DFT results

At the HSE06 level, the (010) Nb2Co3Cu surface (space group Ama2, no. 40) (12.3 Å film) shows a work function φ of 4.2 eV.

According to HSE12s, the (110) surface of V5Mo4Rh (space group P4/mmm) (8.6 Å film) has a work function φ of 4.7 eV.

At the HISS level, the (001) uranium dodecaboride surface (space group Fm-3m, no. 225) (3.7 Å film) shows a work function φ of 5.3 eV. In experiments on UB12 (Fm-3m), the work function is 2.89 eV (thermionic emission).

According to PBEsol, the (001) PdNi4S8 surface (space group F-43m, no. 216) (14.2 Å film) has a work function φ of 5.4 eV.